DFT-HSE06 predicts that the iron interstitial adjacent to a substitutional aluminum dopant (Fe_i–Al_Si) in diamond cubic Si [Fd-3m] (charge 0, spin 3/2, about Cs symmetry, nucleus: Si with 3 Si at 2.34 to 2.35 Å, 1 Al at 2.47 Å and 1 Fe at 2.76 Å, 2.76 Å from the atom with the most spin, mean of 2 alike) (remark: the isotropic part lacks core polarization) has an eigenvalue of A(²⁹Si) closest to zero of -8.82 MHz, an intermediate-magnitude principal value of the ²⁹Si hyperfine tensor of -9.26 MHz and a ²⁹Si HF tensor principal value A_ii (largest in magnitude) of -10.3 MHz.